{"compound": "rock-salt InAs", "system": "neutral gold interstitial (Au_i), As-rich limit, 32-atom supercell", "method": "r2SCAN", "defect formation enthalpy ΔH_f [eV]": 0.15}
{"compound": "CdZn5O6", "space_group": "P31m", "system": "neutral cadmium-on-zinc antisite defect (CdZn) (site 1 of 2), 36-atom supercell, referenced to the pure elements", "method": "PBEsol", "defect formation enthalpy ΔH_f [eV]": 1.33}